Relaxed structures from a DFT study of Na on Zn's site at the threading edge (a-type) dislocation in ZnO (P63mc)

They can include metastable forms and reference structures, such as a clean host or a free molecule. Learned potentials proposed many of the starting structures, and made any amorphous part.

The defect in the dipole's cell (NaO340Zn339, net moment 1 μB), relaxed in r2SCAN:
680
Lattice="27.3351 0 0 1.646 28.0585 -0.0001 0 0 10.4225" pbc="T T T"
Zn 19.765 11.277 0.002
Zn 22.876 11.276 0.002
Zn 21.315 14.083 0.006
Zn 18.255 14.215 0.001
Zn 24.381 14.202 0
Zn 22.836 16.932 0.001
Zn 19.791 16.952 0.002
Zn 10.784 17.71 -0.001
Zn 7.655 17.765 0
Zn 21.319 19.547 0.14
O 9.125 9.229 1.939
O 6.187 9.271 1.931
O 4.568 12.003 1.946
O 10.744 11.973 1.949
O 22.805 17.006 1.948
O 21.323 19.918 1.948
O 27.058 20.348 1.947
O 19.637 0.176 1.969
O 23.028 0.205 1.978
O 16.248 0.26 1.98
O 26.461 0.338 1.976
O 12.825 0.445 1.981
O 2.578 0.521 1.98
O 9.4 0.637 1.987
O 6.006 0.664 1.986
O 17.959 2.922 1.973
O 21.329 2.892 1.972
O 24.716 2.948 1.975
O 14.571 3.04 1.978
O 0.808 3.086 1.977
O 11.143 3.246 1.985
O 4.261 3.295 1.985
O 7.702 3.462 2
O 19.666 5.636 1.971
O 22.998 5.641 1.971
O 16.333 5.71 1.972
O 26.352 5.725 1.972
O 2.415 5.895 1.973
O 12.966 5.865 1.975
O 5.878 6.206 1.989
O 9.526 6.151 1.988
O 21.326 8.436 1.967
O 18.145 8.488 1.967
O 24.511 8.49 1.966
O 15.011 8.636 1.965
O 27.652 8.646 1.963
O 3.354 8.883 1.953
O 11.968 8.852 1.958
O 19.77 11.298 1.965
O 22.872 11.296 1.965
O 16.702 11.449 1.964
O 25.944 11.447 1.963
O 1.619 11.699 1.957
O 13.692 11.683 1.96
O 7.668 12.124 1.951
O 21.316 14.118 1.96
O 24.359 14.238 1.959
O 18.278 14.251 1.96
O 15.286 14.517 1.96
O 27.35 14.519 1.958
O 3.008 14.778 1.955
O 12.296 14.76 1.957
O 6.093 14.925 1.958
O 9.227 14.918 1.959
O 19.824 17.028 1.95
O 16.874 17.345 1.957
O 25.753 17.332 1.955
O 1.428 17.572 1.958
O 13.865 17.568 1.96
O 4.514 17.718 1.961
O 10.791 17.713 1.963
O 7.655 17.765 1.964
O 18.575 20.178 1.957
O 24.045 20.159 1.953
O 15.555 20.361 1.951
O 2.854 20.477 1.959
O 6.047 20.547 1.964
O 9.254 20.55 1.966
O 12.437 20.484 1.962
O 17.764 22.92 1.981
O 24.81 22.887 1.979
O 14.339 23.135 1.975
O 28.259 23.096 1.971
O 4.304 23.232 1.972
O 7.649 23.284 1.973
O 10.985 23.252 1.974
O 19.592 25.53 1.982
O 22.975 25.509 1.98
O 16.151 25.716 1.976
O 26.425 25.652 1.974
O 2.54 25.834 1.975
O 12.728 25.908 1.979
O 5.957 25.969 1.978
O 9.341 25.994 1.98
O 21.286 22.701 2.269
Zn 19.637 2.048 2.589
Zn 16.242 2.138 2.593
Zn 23.032 2.082 2.593
Zn 26.457 2.216 2.594
Zn 12.815 2.329 2.596
Zn 2.577 2.404 2.597
Zn 9.379 2.53 2.6
Zn 6.015 2.556 2.6
Zn 17.984 4.789 2.595
Zn 21.332 4.758 2.596
Zn 24.691 4.818 2.597
Zn 14.619 4.91 2.596
Zn 0.749 4.956 2.596
Zn 11.198 5.117 2.6
Zn 4.199 5.166 2.601
Zn 7.698 5.364 2.606
Zn 19.721 7.496 2.603
Zn 22.933 7.501 2.603
Zn 16.533 7.563 2.603
Zn 26.129 7.577 2.602
Zn 1.921 7.71 2.599
Zn 13.413 7.689 2.6
Zn 4.928 7.906 2.595
Zn 10.393 7.871 2.598
Zn 18.187 10.338 2.607
Zn 21.321 10.287 2.608
Zn 24.458 10.341 2.606
Zn 15.113 10.487 2.602
Zn 27.539 10.497 2.601
Zn 3.21 10.73 2.59
Zn 12.106 10.703 2.593
Zn 6.149 11.094 2.603
Zn 9.163 11.059 2.606
Zn 19.753 13.139 2.608
Zn 22.877 13.137 2.607
Zn 16.687 13.297 2.601
Zn 25.954 13.294 2.6
Zn 13.697 13.539 2.594
Zn 1.61 13.553 2.593
Zn 4.598 13.842 2.601
Zn 10.709 13.814 2.602
Zn 7.658 13.958 2.608
Zn 21.308 15.946 2.606
Zn 18.233 16.091 2.599
Zn 24.397 16.075 2.598
Zn 15.282 16.375 2.595
Zn 27.352 16.376 2.594
Zn 3.021 16.629 2.599
Zn 12.278 16.612 2.6
Zn 6.099 16.774 2.605
Zn 9.208 16.767 2.605
Zn 22.783 18.832 2.592
Zn 19.846 18.858 2.596
Zn 16.989 19.21 2.583
Zn 25.63 19.194 2.58
Zn 1.327 19.433 2.59
Zn 13.958 19.429 2.592
Zn 4.467 19.578 2.596
Zn 7.651 19.625 2.6
Zn 10.829 19.573 2.598
Zn 19.489 21.909 2.569
Zn 23.073 21.873 2.566
Zn 16.013 22.197 2.562
Zn 26.57 22.179 2.558
Zn 2.64 22.338 2.583
Zn 12.64 22.344 2.586
Zn 5.987 22.414 2.592
Zn 9.311 22.416 2.593
Zn 21.28 24.611 2.598
Zn 17.837 24.799 2.568
Zn 24.723 24.763 2.566
Zn 14.4 25.011 2.588
Zn 28.186 24.97 2.585
Zn 4.276 25.107 2.591
Zn 11.017 25.126 2.595
Zn 7.654 25.158 2.596
Zn 19.576 27.415 2.581
Zn 22.978 27.392 2.58
Zn 26.415 27.531 2.591
Zn 16.145 27.598 2.591
Zn 2.536 27.715 2.593
Zn 12.719 27.792 2.595
Zn 5.968 27.851 2.596
Zn 9.343 27.874 2.6
Zn 7.642 8.378 2.769
O 4.912 7.906 4.55
O 6.168 11.048 4.55
O 19.845 18.816 4.535
O 22.78 18.792 4.53
O 19.637 2.072 4.578
O 23.034 2.107 4.58
O 16.24 2.161 4.582
O 26.459 2.244 4.581
O 2.578 2.428 4.586
O 12.812 2.35 4.587
O 9.382 2.535 4.594
O 6.012 2.56 4.594
O 17.985 4.808 4.577
O 21.332 4.779 4.576
O 24.69 4.839 4.577
O 14.62 4.928 4.58
O 0.748 4.978 4.578
O 11.194 5.135 4.589
O 4.205 5.186 4.589
O 7.702 5.329 4.607
O 19.721 7.505 4.571
O 22.932 7.511 4.57
O 16.534 7.569 4.568
O 26.126 7.585 4.567
O 1.917 7.714 4.56
O 13.414 7.691 4.563
O 10.4 7.871 4.556
O 7.632 8.069 4.605
O 18.183 10.338 4.57
O 21.32 10.29 4.571
O 24.461 10.341 4.569
O 15.106 10.481 4.567
O 27.545 10.491 4.565
O 3.217 10.731 4.557
O 12.096 10.699 4.561
O 9.14 11.006 4.555
O 19.749 13.135 4.568
O 22.882 13.133 4.568
O 16.675 13.286 4.565
O 25.966 13.284 4.564
O 1.623 13.544 4.562
O 13.684 13.528 4.564
O 4.614 13.821 4.559
O 10.691 13.79 4.562
O 7.657 13.934 4.562
O 21.308 15.932 4.559
O 18.226 16.074 4.558
O 24.406 16.06 4.556
O 15.278 16.362 4.565
O 27.355 16.364 4.563
O 3.029 16.613 4.565
O 12.269 16.595 4.567
O 6.102 16.76 4.567
O 9.203 16.752 4.568
O 16.994 19.191 4.554
O 25.625 19.177 4.55
O 1.326 19.416 4.565
O 13.958 19.411 4.567
O 4.467 19.568 4.57
O 7.651 19.617 4.572
O 10.828 19.561 4.571
O 19.417 21.899 4.624
O 23.148 21.864 4.625
O 15.986 22.187 4.57
O 26.597 22.171 4.567
O 2.646 22.339 4.575
O 12.633 22.342 4.577
O 5.987 22.417 4.578
O 9.31 22.418 4.579
O 21.278 24.64 4.633
O 17.82 24.823 4.572
O 24.74 24.789 4.57
O 14.394 25.025 4.581
O 28.192 24.99 4.578
O 4.277 25.122 4.58
O 11.014 25.138 4.583
O 7.654 25.17 4.583
O 19.571 27.441 4.578
O 22.983 27.419 4.577
O 16.14 27.623 4.584
O 26.42 27.56 4.582
O 2.538 27.741 4.583
O 12.717 27.808 4.587
O 5.966 27.867 4.586
O 9.342 27.888 4.588
Zn 5.928 6.246 5.15
Zn 19.636 0.183 5.196
Zn 23.019 0.219 5.194
Zn 16.256 0.271 5.195
Zn 26.456 0.361 5.197
Zn 2.576 0.544 5.199
Zn 12.829 0.462 5.198
Zn 9.402 0.645 5.201
Zn 6.005 0.673 5.202
Zn 17.961 2.93 5.196
Zn 21.326 2.9 5.196
Zn 24.713 2.961 5.196
Zn 0.807 3.105 5.195
Zn 14.573 3.05 5.195
Zn 4.265 3.316 5.195
Zn 11.142 3.26 5.195
Zn 7.702 3.442 5.199
Zn 19.665 5.636 5.196
Zn 22.997 5.642 5.195
Zn 16.33 5.708 5.191
Zn 26.356 5.727 5.188
Zn 2.433 5.899 5.173
Zn 12.953 5.864 5.178
Zn 9.492 6.17 5.158
Zn 21.325 8.428 5.205
Zn 18.144 8.477 5.204
Zn 24.51 8.48 5.203
Zn 15.013 8.621 5.201
Zn 27.649 8.632 5.2
Zn 11.977 8.842 5.198
Zn 3.341 8.877 5.195
Zn 6.193 9.23 5.202
Zn 9.105 9.18 5.208
Zn 19.766 11.284 5.213
Zn 22.876 11.281 5.213
Zn 16.694 11.434 5.208
Zn 25.952 11.432 5.207
Zn 1.623 11.688 5.199
Zn 13.686 11.67 5.201
Zn 10.729 11.948 5.2
Zn 4.579 11.983 5.198
Zn 7.667 12.105 5.208
Zn 21.316 14.095 5.219
Zn 18.261 14.23 5.21
Zn 24.375 14.218 5.21
Zn 15.271 14.506 5.2
Zn 27.365 14.509 5.199
Zn 12.28 14.745 5.204
Zn 3.022 14.765 5.202
Zn 6.098 14.917 5.208
Zn 9.222 14.909 5.209
Zn 19.806 16.988 5.21
Zn 22.823 16.969 5.208
Zn 16.861 17.346 5.198
Zn 25.766 17.334 5.197
Zn 1.437 17.566 5.204
Zn 13.856 17.56 5.205
Zn 4.518 17.716 5.209
Zn 10.787 17.71 5.21
Zn 7.655 17.765 5.211
Zn 18.566 20.183 5.182
Zn 24.051 20.164 5.179
Zn 15.557 20.366 5.2
Zn 27.056 20.357 5.198
Zn 2.85 20.485 5.204
Zn 12.44 20.488 5.206
Zn 6.045 20.555 5.208
Zn 9.256 20.557 5.209
Zn 21.282 22.72 5.182
Zn 24.81 22.919 5.188
Zn 17.762 22.951 5.189
Zn 28.248 23.118 5.193
Zn 4.298 23.25 5.201
Zn 14.35 23.151 5.196
Zn 7.649 23.299 5.204
Zn 10.991 23.267 5.203
Zn 19.588 25.542 5.194
Zn 22.977 25.521 5.194
Zn 16.16 25.733 5.196
Zn 26.414 25.673 5.195
Zn 2.534 25.859 5.199
Zn 12.733 25.924 5.2
Zn 5.954 25.987 5.202
Zn 9.343 26.009 5.203
Zn 21.321 19.676 5.37
O 6.187 9.271 7.142
O 24.062 20.136 7.13
O 18.561 20.158 7.135
O 19.637 0.17 7.186
O 23.026 0.205 7.183
O 16.25 0.259 7.185
O 26.461 0.338 7.187
O 12.825 0.446 7.191
O 2.578 0.521 7.191
O 9.4 0.637 7.197
O 6.006 0.664 7.197
O 17.961 2.921 7.184
O 21.328 2.89 7.183
O 24.716 2.947 7.185
O 14.572 3.039 7.188
O 0.807 3.086 7.188
O 11.143 3.246 7.195
O 4.261 3.295 7.196
O 7.702 3.462 7.211
O 19.666 5.636 7.182
O 22.997 5.64 7.182
O 16.333 5.71 7.183
O 26.352 5.724 7.182
O 2.415 5.895 7.184
O 12.966 5.864 7.186
O 5.878 6.206 7.2
O 9.527 6.151 7.2
O 21.326 8.436 7.178
O 18.145 8.488 7.178
O 24.511 8.489 7.177
O 15.011 8.635 7.175
O 27.652 8.646 7.174
O 3.354 8.883 7.164
O 11.968 8.852 7.168
O 9.125 9.229 7.15
O 19.77 11.298 7.176
O 22.872 11.296 7.176
O 16.702 11.449 7.175
O 25.944 11.447 7.173
O 1.619 11.698 7.168
O 13.691 11.682 7.17
O 4.568 12.003 7.157
O 10.744 11.973 7.16
O 7.668 12.123 7.162
O 21.316 14.119 7.172
O 24.36 14.237 7.168
O 18.277 14.251 7.17
O 15.285 14.517 7.17
O 27.351 14.518 7.168
O 3.009 14.777 7.166
O 12.295 14.76 7.168
O 6.094 14.925 7.169
O 9.227 14.918 7.17
O 19.824 17.028 7.159
O 22.806 17.005 7.156
O 16.871 17.346 7.166
O 25.757 17.332 7.163
O 1.43 17.572 7.169
O 13.864 17.568 7.171
O 4.515 17.718 7.172
O 10.791 17.713 7.173
O 7.656 17.765 7.174
O 21.325 19.934 7.209
O 27.062 20.348 7.161
O 15.552 20.361 7.165
O 2.856 20.478 7.169
O 6.047 20.547 7.175
O 9.254 20.549 7.176
O 12.435 20.484 7.172
O 21.283 22.721 7.208
O 17.738 22.934 7.168
O 24.835 22.9 7.166
O 14.335 23.136 7.178
O 28.263 23.097 7.175
O 4.305 23.232 7.181
O 7.649 23.284 7.183
O 10.984 23.253 7.183
O 19.568 25.533 7.179
O 22.998 25.511 7.179
O 16.147 25.717 7.187
O 26.428 25.653 7.185
O 2.541 25.835 7.185
O 12.726 25.909 7.189
O 5.957 25.969 7.189
O 9.341 25.994 7.191
Zn 19.637 2.044 7.804
Zn 16.242 2.136 7.804
Zn 23.031 2.079 7.804
Zn 26.457 2.217 7.805
Zn 12.815 2.329 7.806
Zn 2.577 2.404 7.807
Zn 9.379 2.53 7.81
Zn 6.015 2.556 7.811
Zn 17.984 4.788 7.807
Zn 21.331 4.757 7.808
Zn 24.691 4.817 7.807
Zn 14.619 4.909 7.807
Zn 0.749 4.956 7.807
Zn 11.198 5.117 7.811
Zn 4.198 5.166 7.812
Zn 7.698 5.364 7.816
Zn 19.721 7.495 7.814
Zn 22.933 7.5 7.814
Zn 16.533 7.563 7.813
Zn 26.129 7.577 7.812
Zn 1.921 7.71 7.809
Zn 13.413 7.688 7.811
Zn 4.928 7.906 7.806
Zn 10.394 7.871 7.809
Zn 18.187 10.338 7.817
Zn 21.321 10.287 7.818
Zn 24.458 10.34 7.817
Zn 15.113 10.487 7.813
Zn 27.539 10.496 7.811
Zn 3.211 10.73 7.801
Zn 12.106 10.702 7.803
Zn 6.149 11.094 7.814
Zn 9.163 11.059 7.817
Zn 19.752 13.14 7.817
Zn 22.878 13.137 7.816
Zn 16.687 13.297 7.811
Zn 25.955 13.294 7.809
Zn 13.697 13.538 7.805
Zn 1.611 13.552 7.803
Zn 4.599 13.842 7.812
Zn 10.709 13.814 7.813
Zn 7.658 13.958 7.82
Zn 21.308 15.948 7.815
Zn 18.233 16.092 7.804
Zn 24.399 16.076 7.803
Zn 15.281 16.375 7.805
Zn 27.353 16.375 7.804
Zn 3.022 16.628 7.81
Zn 12.277 16.612 7.811
Zn 6.099 16.774 7.816
Zn 9.208 16.767 7.817
Zn 22.793 18.832 7.802
Zn 19.838 18.859 7.804
Zn 16.986 19.21 7.803
Zn 25.636 19.193 7.801
Zn 1.331 19.432 7.802
Zn 13.956 19.429 7.805
Zn 4.468 19.578 7.807
Zn 7.651 19.625 7.811
Zn 10.828 19.572 7.809
Zn 19.439 21.904 7.759
Zn 23.125 21.863 7.754
Zn 16.004 22.198 7.784
Zn 26.58 22.179 7.779
Zn 2.64 22.339 7.792
Zn 12.639 22.344 7.795
Zn 5.987 22.414 7.801
Zn 9.311 22.416 7.803
Zn 21.278 24.63 7.797
Zn 17.828 24.8 7.801
Zn 24.732 24.763 7.799
Zn 14.398 25.01 7.798
Zn 28.188 24.969 7.796
Zn 4.277 25.107 7.802
Zn 11.016 25.126 7.805
Zn 7.654 25.157 7.806
Zn 19.573 27.41 7.806
Zn 22.981 27.386 7.806
Zn 26.414 27.533 7.799
Zn 16.146 27.6 7.8
Zn 2.536 27.715 7.803
Zn 12.719 27.793 7.805
Zn 5.968 27.851 7.806
Zn 9.343 27.874 7.81
Zn 7.643 8.377 7.981
O 19.806 18.777 9.742
O 22.818 18.752 9.738
O 19.207 21.837 9.722
O 23.364 21.801 9.719
O 21.278 24.834 9.742
O 19.637 2.08 9.79
O 23.041 2.121 9.79
O 16.232 2.175 9.792
O 26.463 2.248 9.792
O 2.58 2.43 9.797
O 12.809 2.354 9.797
O 9.38 2.537 9.805
O 6.012 2.562 9.805
O 17.984 4.809 9.788
O 21.333 4.78 9.788
O 24.693 4.844 9.787
O 14.617 4.932 9.79
O 0.75 4.98 9.789
O 11.192 5.136 9.8
O 4.205 5.187 9.8
O 7.702 5.33 9.818
O 19.721 7.505 9.782
O 22.933 7.511 9.781
O 16.533 7.568 9.779
O 26.128 7.586 9.777
O 1.918 7.714 9.771
O 13.412 7.691 9.774
O 4.912 7.906 9.761
O 10.399 7.871 9.767
O 7.632 8.069 9.817
O 18.181 10.334 9.781
O 21.32 10.287 9.782
O 24.462 10.338 9.78
O 15.102 10.477 9.778
O 27.548 10.489 9.776
O 3.219 10.729 9.768
O 12.094 10.698 9.771
O 6.169 11.048 9.761
O 9.139 11.006 9.766
O 19.746 13.128 9.779
O 22.883 13.126 9.778
O 16.668 13.278 9.776
O 25.972 13.276 9.774
O 1.628 13.54 9.773
O 13.678 13.524 9.775
O 4.616 13.82 9.771
O 10.689 13.789 9.773
O 7.657 13.933 9.773
O 21.307 15.92 9.771
O 24.42 16.04 9.763
O 18.21 16.054 9.765
O 15.263 16.351 9.775
O 27.368 16.353 9.773
O 3.034 16.611 9.776
O 12.263 16.594 9.778
O 6.103 16.759 9.778
O 9.202 16.751 9.779
O 16.962 19.165 9.772
O 25.657 19.151 9.769
O 1.34 19.413 9.776
O 13.945 19.408 9.778
O 4.472 19.567 9.781
O 7.65 19.617 9.783
O 10.823 19.561 9.782
O 15.94 22.193 9.785
O 26.644 22.177 9.782
O 2.66 22.34 9.785
O 12.618 22.343 9.787
O 5.991 22.417 9.788
O 9.306 22.418 9.789
O 17.812 24.834 9.801
O 24.746 24.8 9.8
O 14.386 25.031 9.792
O 28.199 24.997 9.789
O 4.28 25.125 9.791
O 11.011 25.14 9.794
O 7.653 25.171 9.793
O 19.55 27.48 9.796
O 23.004 27.459 9.795
O 16.131 27.63 9.794
O 26.429 27.567 9.791
O 2.542 27.745 9.793
O 12.713 27.812 9.797
O 5.968 27.869 9.797
O 9.341 27.89 9.799
Zn 19.636 0.182 10.397
Zn 23.035 0.234 10.409
Zn 16.24 0.286 10.41
Zn 26.462 0.365 10.408
Zn 2.579 0.546 10.411
Zn 12.823 0.466 10.409
Zn 9.4 0.647 10.413
Zn 6.005 0.675 10.413
Zn 17.96 2.93 10.406
Zn 21.328 2.9 10.406
Zn 24.719 2.968 10.407
Zn 0.81 3.107 10.406
Zn 14.567 3.057 10.407
Zn 4.266 3.317 10.406
Zn 11.139 3.262 10.407
Zn 7.701 3.443 10.411
Zn 19.665 5.635 10.407
Zn 22.998 5.642 10.406
Zn 16.329 5.708 10.402
Zn 26.359 5.729 10.4
Zn 2.434 5.899 10.384
Zn 12.95 5.866 10.389
Zn 5.928 6.247 10.361
Zn 9.49 6.171 10.369
Zn 21.325 8.425 10.417
Zn 18.144 8.474 10.416
Zn 24.511 8.477 10.415
Zn 15.011 8.618 10.413
Zn 27.651 8.631 10.412
Zn 11.975 8.842 10.41
Zn 3.342 8.877 10.407
Zn 6.194 9.23 10.413
Zn 9.104 9.181 10.42
Zn 16.691 11.427 10.42
Zn 25.955 11.426 10.419
Zn 1.625 11.685 10.411
Zn 13.683 11.667 10.412
Zn 10.728 11.948 10.411
Zn 4.58 11.982 10.41
Zn 7.667 12.105 10.42
Zn 15.266 14.497 10.412
Zn 27.369 14.501 10.411
Zn 12.278 14.744 10.415
Zn 3.023 14.764 10.413
Zn 6.099 14.917 10.42
Zn 9.221 14.909 10.421
Zn 16.848 17.325 10.41
Zn 25.777 17.314 10.409
Zn 1.441 17.564 10.414
Zn 13.851 17.558 10.416
Zn 4.52 17.716 10.42
Zn 24.084 20.144 10.4
Zn 18.534 20.165 10.402
Zn 15.544 20.367 10.406
Zn 27.07 20.358 10.404
Zn 2.857 20.487 10.416
Zn 12.432 20.49 10.418
Zn 6.047 20.556 10.419
Zn 9.253 20.558 10.42
Na 21.289 22.672 10.365
Zn 17.735 22.944 10.398
Zn 24.838 22.912 10.396
Zn 28.272 23.126 10.41
Zn 14.326 23.159 10.412
Zn 4.306 23.254 10.414
Zn 7.648 23.301 10.416
Zn 10.983 23.27 10.415
Zn 22.962 25.541 10.394
Zn 19.601 25.562 10.395
Zn 16.152 25.74 10.407
Zn 26.421 25.68 10.405
Zn 2.539 25.864 10.41
Zn 12.728 25.929 10.412
Zn 5.956 25.99 10.413
Zn 9.341 26.011 10.414
